crystalline GaAlAs2 (P-4m2) with 3.4×10²⁰ cm⁻³ of C impurities at 3.12% Al-site occupancy, ordered alloy, periodic array of neutral dopants, at the undoped r2SCAN lattice, no spin-orbit coupling by LAK on r2SCAN geometries (remark: not checked against measurements) => calculated average energy above Ev of the dopant-induced gap band in the minority-spin channel 1.53 eV, calculated bottom of the dopant-induced minority-spin band in the bandgap, referenced to the top of the valence band 1.16 eV, calculated energy above Ev of the top of the minority-spin impurity band in the band gap 1.64 eV, degree of filling of the minority-spin dopant band in the forbidden gap 8 %, degree of localisation on C of the minority-spin impurity band in the gap 20 %, contribution of the atoms neighboring C to the minority-spin in-gap impurity band 35 %